H_i in a-In-Ga-Zn-O (In:Ga:Zn = 3:2:1), averaged over sites; DD-PBE0 (remark: a learned potential made the glass; not checked against measurements; some of its traps are shallow in r2SCAN, and may ionise in a larger cell); energy as a hydroxyl beside two trapped electrons less that as a hydride (charge -1): -0.43 eV